HSE06 (relaxed in HSE06) gives a single Cl-for-O substitution in an amorphous InGaZnO₄ model obtained by cooling at 3 K ps⁻¹ (O site with Ga–O = 1.84 Å and In–O = 2.06, 2.12 Å before defect formation, EF = E_CBM, chemical potentials from ½Cl₂ and ½O₂) (remark: a learned potential made the glass; not checked against measurements; one site in one model) a ΔEf (charge +1) of 2.40 eV.
RPBE + a Boltzmann size-effect model gives CInTi₂ MAX phase (grain-boundary-free, perfectly rough surfaces (p = 0), orientationally averaged) (remark: not checked against measurements; its bulk resistivity comes from a calculation that missed its lab check) an electrical resistivity at T = 295 K for a square cross-section interconnect line with 5 nm width of 107 μΩ·cm, an electrical resistivity at T = 295 K for a square cross-section interconnect line with 10 nm width of 63.9 μΩ·cm, an electrical resistivity at T = 295 K for a square cross-section interconnect line with 20 nm width of 42.2 μΩ·cm and an electrical resistivity at T = 295 K for a square cross-section interconnect line with 50 nm width of 29.4 μΩ·cm.